Computed values

## Si2H6(ads) on bare monoclinic-phase HfO2(001), coverage 0.95 per nm², intact
r²SCAN+rVV10 results
remark: the surface is metastable, as it has a lower form; at best metastable, as a reacted form is lower in r2SCAN+rVV10; a bond of the surface opens
VL shift upon adsorption: -0.30 eV